{"formula": "Cs3YBi2S6", "sg": "C2/m, #12", "xc": "HSE06", "calculated direct gap Eg^dir [eV]": 2.67, "calculated SOC-corrected band gap [eV]": 2.10, "calculated lowest direct energy gap with spin–orbit effects [eV]": 2.10}
{"formula": "C8H12ClN3O3S", "sg": "P21, #4", "xc": "r2SCAN+rVV10", "calculated direct gap Eg^dir [eV]": 3.10}